DFT results

H loss from adsorbed HCHO to give HCO* and H* on Rh(111) after preadsorption of 1.9 C5H5 per nm², 1.57 nm² cell / harmonic transition-state theory on RPBE//rev-vdW-DF2 / log10 k$_{fwd}$ (s⁻¹) at 200 °C 12.8 / log10 k$_{fwd}$ (s⁻¹) at 300 °C 12.8 / log10 k$_{fwd}$ (s⁻¹) at 400 °C 12.9 / log10 of the reverse reaction rate per site in s⁻¹ at unit coverages and 300 °C 7.6
the reaction CH3CH2I* → C2H5* + I* on Ru(0001) precovered with 5.9 CH3 per nm², 1.02 nm² cell / harmonic transition-state theory on rev-vdW-DF2 (remark: this method missed its lab check on clean surfaces' barriers) / log10 k$_{fwd}$ (s⁻¹) at 200 °C 12.5 / log10 k$_{fwd}$ (s⁻¹) at 300 °C 12.8 / log10 k$_{fwd}$ (s⁻¹) at 400 °C 12.9 / log10 of the reverse reaction rate per site in s⁻¹ at unit coverages and 300 °C -0.4
reaction Mo((CH3)3CN)2(N(CH3)2)2* → Mo(CH3C(CH2)(CH3)N)((CH3)3CN)(N(CH3)2)2* + H* on Mo(321) precovered with 3.0 N(CH3)2 per nm², 1.67 nm² cell / harmonic transition-state theory on RPBE//rev-vdW-DF2 (remark: the program warned about an electronic state; an adsorbed state may be short-lived; may be too fast, as any rise to the separated fragments isn't counted; the reactant is unbound in this method, so this means little) / log10 k$_{fwd}$ (s⁻¹) at 200 °C -56.2 / log10 k$_{fwd}$ (s⁻¹) at 300 °C -45.4 / log10 k$_{fwd}$ (s⁻¹) at 400 °C -37.8
elementary step O$_{2}$* → 2O* on Ir(211) in the presence of 1.8 CH$_{2}$CHCH$_{2}$* per nm², 1.09 nm² cell / harmonic transition-state theory on r²SCAN+rVV10//rev-vdW-DF2 (remark: the same calculation in rev-vdW-DF2 missed its lab check on clean surfaces' barriers; no saddle was found on the path) / log10 k$_{fwd}$ (s⁻¹) at 200 °C 13.0 / log10 k$_{fwd}$ (s⁻¹) at 300 °C 13.1 / log10 k$_{fwd}$ (s⁻¹) at 400 °C 13.1 / log10 of the reverse reaction rate per site in s⁻¹ at unit coverages and 300 °C -9.5
the reaction Al(CH3CH(CH2)CH3)F2* → Al(CH3CH(CH2)CH3)F* + F* on Al/Ru-terminated RuAl(110) / harmonic transition-state theory on RPBE//rev-vdW-DF2 / log10 k$_{fwd}$ (s⁻¹) at 200 °C 6.4 / log10 k$_{fwd}$ (s⁻¹) at 300 °C 7.6 / log10 k$_{fwd}$ (s⁻¹) at 400 °C 8.5 / log₁₀ of the surface reaction probability per collision from the gas phase at 300 °C -4.7